glassy GeS2, one CO2 molecule, at one cell's bottleneck, in a ring of 10 Ge and 10 S atoms, centred 2.76 Å from the nearest atom of the undisturbed glass, closest contact O to S 2.96 Å / rev-vdW-DF2 on r2SCAN+rVV10 geometries (remark: not checked against measurements; a learned potential made the glass) / overall permeation barrier along the optimal minimum-energy path (MEP) through the glass, referenced to the isolated gas species: -0.03 eV / bottleneck energy of the easiest diffusion path through the glass, relative to the most stable site: 0.34 eV
CH2CNHCH2* → CH2CNHCH* + H* on Ni(111) / RPBE//rev-vdW-DF2 / forward activation barrier from the adsorbed reactant: 0.62 eV
amorphous indium gallium zinc oxide with an atomic ratio of In:Ga:Zn = 2:1:2, O atom (bonded to 2 Ga and 2 Zn; 3.24 Å from the defect) at an O vacancy holding two H (charge +2; as one H on metal and a hydroxyl; the missing O was bonded to 3 In and 1 Zn; nearest metals Zn at 1.9 Å, In at 2.1 Å, In at 2.2 Å, Ga at 3.7 Å and In at 3.8 Å) / LAK on r2SCAN geometries (remark: such values missed their lab check; a learned potential made the glass) / ¹⁷O QCC (C_Q): 3.93 MHz
α-cristobalite SiO2(101) with 4.9 single silanols per nm², loss peak (mostly the O-H stretch of hydrogen-bonded OH bonded to Si) in the infrared difference spectrum (after less before, reacting groups only, field normal to the surface, 20 cm-1 line width) of the step O-Hf(OMe)3* + H2S → O-Hf(OMe)2(SH)* + MeOH (earlier: Hf(OMe)4 monomer binds at O-H and loses OMe as MeOH), 1.6 nm² cell / r2SCAN+rVV10 (remark: not checked against measurements; the product may have lower forms) / decrease in IR intensity per cell (single-line equivalent, matched by peak height): 260 km/mol
HNMe2 adsorbed on β-Si3N4(0001) with 6.0 Cl and 6.0 NH per nm², not dissociated, surface concentration 0.67E14 cm-2 / r2SCAN+rVV10 (remark: not checked against measurements) / adsorption energy (negative if bound): -0.30 eV
Si-I, substitutional Te dopant complexed with an interstitial Cl atom (Te(Si)–Cl(i)), minimum-energy configuration at every charge state / DFT (r2SCAN) / min eig(P_ij), elastic dipole tensor, q = +1, E_F − E_VBM = 0 (positive for expansion): 10.8 eV / middle principal elastic dipole moment at charge +1, Fermi level at VBM (sign convention: positive expands the crystal): 13.3 eV / most positive principal value of the elastic dipole tensor for charge state +1, Fermi level pinned at the VBM (positive for an expansive defect): 34.0 eV
clean Pt(111) surface, C atom (bonded to 2 O and C) of intact adsorbed acetic acid, surface coverage 0.94 nm⁻² / r2SCAN+rVV10 / min. C-O bond distance: 1.24 angstrom / length of the longest carbon–oxygen bond: 1.30 angstrom / r(C-C): 1.49 angstrom / height above the topmost non-hydrogen atom of the adsorbate-free surface: 3.1 angstrom
loss of one Cl atom from adsorbed MoOCl3 to the Mo(110) surface, leaving MoOCl2* and Cl*, at a CH3 precoverage of 7.1 per nm², simulation cell of 1.12 nm² in the surface plane / r2SCAN+rVV10//rev-vdW-DF2 (remark: the same calculation in rev-vdW-DF2 missed its lab check on clean surfaces' barriers; the barrier may be too high, as the path starts above the reactants' lowest state; the saddle has no imaginary mode on a rigid slab; the layer rearranges into a higher form than its reference, and a lower one may exist; an earlier saddle may be higher) / transition-state energy relative to the gas-phase reactant: -1.99 eV / ΔE_a,app (covered − clean), with gas-phase reference states: 3.58 eV
gas-phase protolysis MoO2(acac)2 + CH3CH(CH3)OH → MoO2(CH3CH(CH3)O)(acac) + Hacac, Hacac: acetylacetone (enol), acac: acetylacetonate / PBE0-D3(BJ)//ωB97X-D3(BJ) (remark: the same calculation in ωB97M-V missed its lab check on activation energies; the saddle lies below the separated products) / enthalpy of the singlet transition state relative to the separated reactants at 298 K: -23.7 kJ mol⁻¹
bare Ir(111) surface, ordered monolayer of the thiol C11H22S (R-SH → RS* + ½ H2, R = undec-10-enyl), coverage 4.49 molecules nm⁻², 2 per surface cell / rev-vdW-DF2 (remark: not checked against measurements; a thicker slab probably binds a little more strongly) / ΔE_rxn per molecule (vs uncoated surface + gas, negative if favourable): -2.57 eV / area-normalised energy of reaction between the uncoated substrate and the vapour (negative when exothermic): -11.5 eV/nm²
polar orthorhombic (Pca21) Hf0.5Zr0.5O2 with Sc on 9.38% of the cation sites and V on 9.38% of the cation sites, stress-free, one quasi-random Hf13Zr13Sc3V3O64 cell, single domain, axis 1 the long one and 3 along the polarization as counted from fluorite / r2SCAN+rVV10 (remark: functionals disagree widely) / frozen-ion piezoelectric constant e33: 0.57 C/m2 / internal-relaxation part of the piezoelectric stress coefficient e33: -1.95 C/m2
amorphous indium gallium zinc oxide with an atomic ratio of In:Ga:Zn = 1:3:2, O atom (bonded to 2 Ga and 1 Zn; 2.20 Å from the defect) at an O vacancy (charge +2; the missing O was bonded to 1 In, 1 Ga and 2 Zn; nearest metals Ga at 1.9 Å, Zn at 2.3 Å, Zn at 2.3 Å, In at 2.8 Å and Zn at 3.4 Å) / DFT (r2SCAN) (remark: not checked against measurements; a learned potential made the glass; without the cell's charged background, about 0.2 eV higher per unit of positive charge; with the core hole its sign may differ) / O 1s XPS binding energy shift (initial-state approximation) referenced to the mean of all O sites in the defect-free film: 0.53 eV / initial-state O 1s core-level shift (CLS) from the same atom's binding energy in the pristine structure: 0.31 eV
HfZrO4 (Pc), W dopant on a Hf site complexed with the O self-interstitial (W(Hf)–O(i)), polar orthorhombic phase, Hf and Zr in alternate (001) planes, charge 0, at a 3-fold site of O, C1 symmetry, local vibrational mode: the highest of 2, mainly a stretch of W-O / PBEsol at r2SCAN's lattice (remark: its lab check passed, but had no case like this) / harmonic vibrational frequency: 823 cm^-1
gaseous MnO(OH)2, name: dihydroxooxomanganese / G0W0@ωB97X-D3(BJ)//ωB97X-D3(BJ) (remark: not checked against measurements) / electron binding energy of occupied level 19, numbered downward from the highest with degenerate levels taken together: 17.5 eV / electron binding energy of occupied level 20, numbered downward from the highest with degenerate levels taken together: 28.8 eV / electron binding energy of occupied level 21, numbered downward from the highest with degenerate levels taken together: 30.8 eV
O2/α-Al2O3(1-102) adsorption system, bare surface, not dissociated, surface concentration 0.82E14 cm-2 / r2SCAN+rVV10 / Bader net charge on the adsorbed molecule or its fragments: -0.03 e / adsorption-induced vacuum level shift: -0.19 eV / magnitude of the net Hirshfeld spin moment on the adsorbate: 1.94 μ_B
Al3Sc (Pm-3m), randomly placed interstitial B atoms, 12.0 per 100 lattice sites / DFT-PBEsol / typical nearest-neighbour B–B separation: 3.09 angstrom / typical nearest-neighbor distance from B to Sc: 2.24 angstrom / typical nearest-neighbor distance from B to Al: 2.07 angstrom / typical nearest-neighbour Sc–Sc separation: 3.99 angstrom / typical nearest-neighbor distance from Sc to Al: 2.84 angstrom / typical nearest-neighbour Al–Al separation: 2.86 angstrom
Ga7AlAs8 (F-43m), Li dopant on an Al site (Li(Al)), ordered alloy, chemical potentials referenced to the elemental phases / r2SCAN with HSE06 band edges (remark: not checked against measurements) / defect formation energy E^f for a mid-gap Fermi level: 1.10 eV / favoured charge state with the Fermi energy at the middle of the band gap: -2 e
monoclinic HfO2 (P21/c), Zr dopant on a Hf site complexed with a vacant O site (Zr(Hf)–Va(O)), charge -1, spin 1/2, on the O site with 4 Hf at a mean 2.20 Å, about C1 symmetry, nucleus: O with 4 Hf at 2.12 to 2.26 Å, 3.89 Å from the atom with the most spin / PBEsol on HSE06 geometries / isotropic ¹⁷O hyperfine constant A_iso: -2.98 MHz / anisotropic ¹⁷O hyperfine coupling constant b (A∥ = a + 2b): -3.10 MHz / ¹⁷O quadrupole coupling constant: -1.33 MHz / Voronoi atomic spin population ρ: 0.043 electrons
Pca2₁ ZrO2 with 6.25% Mg on cation sites, compensated by vacancies on 3.12% of O sites, (001) film, 0% biaxial strain, Zr30Mg2O62 SQS cell, homogeneous polarization switching via the tetragonal phase / r2SCAN+rVV10 (remark: not checked against measurements; the polar phase is strongly distorted) / total energy change on polarization reversal with the dopant configuration frozen: 1.9 meV per formula unit / half the switched polarization along c: 41.3 μC/cm2
strontium- and niobium-codoped Hf0.5Zr0.5O2, space group Pbcn (No. 60), cation-site fractions 6.25% Sr and 12.5% Nb, 0 GPa, Hf13Zr13Nb4Sr2O64 quasirandom supercell, single configuration / HSE06 on r2SCAN+rVV10 geometries (remark: not checked against measurements) / HOMO offset relative to the polar orthorhombic Pca2_1 phase, with levels aligned at the anions: -0.18 eV / conduction-band-minimum shift from the polar Pca21 phase's value, anion-aligned: -0.02 eV
amorphous indium gallium zinc oxide with an atomic ratio of In:Ga:Zn = 2:3:1, O atom (neighbours Ga at 1.84 Å (which has 4 O), Ga at 1.95 Å (4 O), In at 2.12 Å (6 O); 2.35 Å from the defect) at interstitial H (charge -1; as H on metal; nearest metals Zn at 1.6 Å, Ga at 1.7 Å, Ga at 3.2 Å, Ga at 3.5 Å and Zn at 3.6 Å) / r2SCAN ΔSCF (remark: not checked against measurements; a learned potential made the glass; usually not the lowest form at this charge; without the cell's charged background, about 0.2 eV higher per unit of positive charge) / core-electron binding energy shift ΔCEBE of O 1s from the O mean in the defect-free film: -0.45 eV
amorphous indium gallium zinc oxide with an atomic ratio of In:Ga:Zn = 3:2:1, O atom (bonded to 3 In and 1 Ga; 3.98 Å from the defect) at an O vacancy with one H 6.8 Å away (charge +1; as H on metal; the missing O was bonded to 2 In, 1 Ga and 1 Zn; the metals nearest to the vacant site are Zn at 1.9 Å, In at 1.9 Å, Ga at 2.3 Å, In at 2.5 Å and In at 3.4 Å) / HSE06 on r2SCAN geometries (remark: such values missed their lab check; a learned potential made the glass; includes a lasting rearrangement of the glass) / ¹⁷O QCC (C_Q): 2.25 MHz
gaseous Rh(HCOO)F5 / ωB97M-V//ωB97X-D3(BJ) (remark: a species has a lower, rearranged form) / spin multiplicity M of the ground electronic state: 4
clean W(110) surface, one impact of a neutral 25 eV H atom, at normal incidence, lateral offsets 0.87 Å from W at the top and 0.84 Å from W 2.1 Å down from the top, surface at 0 K / r2SCAN molecular dynamics (remark: not checked against measurements; a longer run might end differently; one trajectory, not a mean; leaves out the loss to the electrons, which may be larger) / number of broken bonds remaining in the slab: 0.00